Computed values

Calculations on Ca2 Mo1 O6 Ti1 [Fm-3m] with SevenNet-l3i5 (machine-learned potential) yield a K0 of 174 GPa.

With MACE-MPA-0+D3(BJ) (machine-learned potential), we obtain for ScBi3O6 [R3] a K0 of 97 GPa.